Simulation summary

[r2SCAN] hexagonal Mg₄Co₅Ru₃ [P6̄m2, no. 187]: shear elastic modulus = 44 GPa, Young's modulus E = 120 GPa
[r2SCAN] orthorhombic Ti₅Ge₄ [Pnma, no. 62]: shear elastic modulus = 86 GPa, Young's modulus E = 214 GPa
[r2SCAN] LiTcO3 [R3c]: shear elastic modulus = 98 GPa, Young's modulus E = 243 GPa
[r2SCAN] orthorhombic Mn₅CoGe₂ [Amm2, no. 38]: shear elastic modulus = 57 GPa, Young's modulus E = 143 GPa